{"formula": "Ag3MnCr8S16", "sg": "R3m", "xc": "r²SCAN", "E_f [eV per atom]": -0.87}
{"formula": "Rb2KSbSe4", "sg": "I-42m", "xc": "r²SCAN+rVV10", "E_f [eV per atom]": -1.02}
{"formula": "Zr2Rh5Sb", "sg": "Pbam", "xc": "r²SCAN", "E_f [eV per atom]": -0.89}
{"formula": "Cs2KPa2O7", "sg": "I4/mmm", "xc": "r²SCAN", "E_f [eV per atom]": -2.94}
{"formula": "Pb3RuO7", "sg": "Cmmm", "xc": "r²SCAN", "E_f [eV per atom]": -1.10}
{"formula": "Mg2NiCu3", "sg": "R-3m", "xc": "r²SCAN", "E_f [eV per atom]": -0.14}
{"formula": "Ra2GdPaO6", "sg": "Fm-3m", "xc": "r²SCAN", "E_f [eV per atom]": -3.53}
{"formula": "Li3NiOF3", "sg": "P4/mmm", "xc": "r²SCAN+U", "E_f [eV per atom]": -2.64}
{"formula": "La2RhPt7Ge", "sg": "Amm2", "xc": "r²SCAN", "E_f [eV per atom]": -0.91}
{"formula": "Rb2K3US6", "sg": "C2/m", "xc": "r²SCAN+rVV10", "E_f [eV per atom]": -1.37}
{"formula": "C22H28N2O2S2", "sg": "C2", "xc": "r²SCAN+rVV10", "E_f [eV per atom]": -0.10}
{"formula": "SnV4Te8", "sg": "F-43m", "xc": "r²SCAN+rVV10", "E_f [eV per atom]": -0.47}
{"formula": "TlBiVI6", "sg": "P312", "xc": "r²SCAN+U+rVV10", "E_f [eV per atom]": -0.61}
{"formula": "Mn16GeC4", "sg": "C2/m", "xc": "r²SCAN", "E_f [eV per atom]": -0.04}
{"formula": "Li5Ni4FeO10", "sg": "C2/m", "xc": "r²SCAN+U", "E_f [eV per atom]": -1.58}
{"formula": "Nb2OTe4Cl10", "sg": "P-1", "xc": "r²SCAN+rVV10", "E_f [eV per atom]": -1.27}
{"formula": "SrH2Cl2", "sg": "C2/m", "xc": "r²SCAN+rVV10", "E_f [eV per atom]": -1.69}
{"formula": "K3CaCr2O8H", "sg": "C2/m", "xc": "r²SCAN+U", "E_f [eV per atom]": -2.13}
{"formula": "trigonal Ti2C", "sg": "R-3m", "xc": "r²SCAN", "E_f [eV per atom]": -0.73}
{"formula": "La2CuZrO6", "sg": "P21/m", "xc": "r²SCAN+U", "E_f [eV per atom]": -3.23}
{"formula": "K2MgZrMo4O16", "sg": "C2/m", "xc": "r²SCAN", "E_f [eV per atom]": -2.47}
{"formula": "Ba2Pd6AuBi", "sg": "R-3", "xc": "r²SCAN", "E_f [eV per atom]": -0.47}
{"formula": "La2Rh6As3", "sg": "P-62m", "xc": "r²SCAN", "E_f [eV per atom]": -0.82}
{"formula": "ordered Cd0.5Zn0.5O", "sg": "P21", "xc": "r²SCAN", "E_f [eV per atom]": -1.35}